Computed values

LDA run on MoLi4O4 in I4/m (remark: doubtful: the k-mesh, or the interpolation on it, may be too coarse) finished: magnetic moment = 0.1 μB per atom
HSE06 run on MnPbCl6 in Pmma, on the lattice of PbTiCl6 finished: magnetic moment = 0.5 μB per atom
r2SCAN+rVV10 run on CuSn3O4 in P4mm finished: magnetic moment = 0.1 μB per atom
PBE run on Al8Zn8Ni7Sc6 in Fm-3m finished: magnetic moment = 0.0 μB per atom